## HfZrSi₃Ge in Cm
r²SCAN results
average nearest-neighbor distance at the 10-coordinate Zr site: 2.830 angstrom

## ZrWSi4 in C2/m
GGA-PBE results
average nearest-neighbor distance at the 10-coordinate Zr site: 2.795 angstrom

## titanium zirconium vanadium silicide (TiZrVSi₆) in P2
r²SCAN results
average nearest-neighbor distance at the 10-coordinate Zr site: 2.721 angstrom

## HfZrGe2Si2 in C2
GGA-PBE results
average nearest-neighbor distance at the 10-coordinate Zr site: 2.872 angstrom